DFT results

According to r²SCAN, an O atom (bonded to 1 In, 1 Ga and 1 Zn; to 1 In, 2 Ga and 1 Zn without the defect; 1.29 Å from the defect) at an O vacancy (charge +2; the missing O was bonded to 2 In and 1 Zn; nearest metals In at 2.2 Å, Ga at 2.4 Å, Zn at 2.7 Å, Ga at 3.0 Å and In at 3.0 Å) in a-InGaZnO₄ (remark: such values missed their lab check; a learned potential made the glass) has a NQCC C_Q for ¹⁷O of 4.50 MHz and an electric field gradient asymmetry parameter of 0.32.